| Formula | Space group | System | Functional | Remark | Result |
|---|---|---|---|---|---|
| wurtzite aluminum nitride | P63mc, no. 186 | nearest-neighbor Ti_{Al}–Be_{Al} pair | HSE06 | shallow levels aren't counted | highest stable charge 1 e; lowest stable charge -2 e |
| 4H-SiC | P63mc | Ga on Si's site next to interstitial C | HSE06 | shallow levels aren't counted | highest stable charge 1 e; lowest stable charge -1 e |
| monoclinic HfO2 | P21/c | interstitial Cu | HSE06 | shallow levels aren't counted | highest stable charge 3 e; lowest stable charge -1 e |
| diamond-cubic germanium | Fd-3m, no. 227 | nearest-neighbor N_{Ge}–B_{Ge} pair | HSE06 | shallow levels aren't counted | highest stable charge 0 e; lowest stable charge -4 e |
| zinc-blende GaAs | F-43m | Cu on Ga's site | HSE06 | shallow levels aren't counted | highest stable charge 0 e; lowest stable charge -2 e |
| hexagonal gallium(III) nitride | - | nearest-neighbor Ga_{i}–Cd_{Ga} pair | HSE06 | shallow levels aren't counted | highest stable charge 2 e; lowest stable charge 0 e |
| α-aluminum oxide | R-3c, no. 167 | nearest-neighbor H_{i}–Si_{Al} pair | HSE06 | shallow levels aren't counted | highest stable charge 2 e |
| wurtzite ZnO | P63mc | Mg on Zn's site next to N on O's site | HSE06 | the host may rearrange around Mg_Zn–N_O(+3); shallow levels aren't counted | highest stable charge 3 e |
| zinc-blende indium(III) phosphide | F-43m, no. 216 | nearest-neighbor H_{i}–H_{i} pair | HSE06 | shallow levels aren't counted | highest stable charge 2 e; lowest stable charge 0 e |
| 2H-MoS2 | P63/mmc | N on S's site next to a vacancy of Mo | HSE06 | N_S–v_Mo can rearrange into a lower defect; shallow levels aren't counted | highest stable charge 0 e |
| bixbyite In2O3 | Ia-3 | Mo on In's site | HSE06 | shallow levels aren't counted | highest stable charge 3 e; lowest stable charge 1 e |
| zinc-blende Si0.5Ge0.5 | F-43m, no. 216 | nearest-neighbor P_{Ge}–P_{Ge} pair, ordered alloy phase | HSE06 | P_Ge–P_Ge can rearrange into a lower defect; shallow levels aren't counted | highest stable charge 2 e |
| rutile (titania) | - | nearest-neighbor Nb_{Ti}–Al_{Ti} pair | HSE06 | sensitive to the host's soft mode; shallow levels aren't counted | highest stable charge 2 e; lowest stable charge -1 e |
| c-silicon | - | nearest-neighbor Fe_{i}–Ge_{Si} pair | HSE06 | shallow levels aren't counted | highest stable charge 1 e; lowest stable charge 0 e |
| zinc-blende gallium(III) phosphide | - | nearest-neighbor Te_{P}–S_{P} pair | HSE06 | shallow levels aren't counted | highest stable charge 2 e |
| monoclinic zirconium dioxide | - | nearest-neighbor H_{i}–Ta_{Zr} pair | HSE06 | shallow levels aren't counted | highest stable charge 2 e; lowest stable charge -1 e |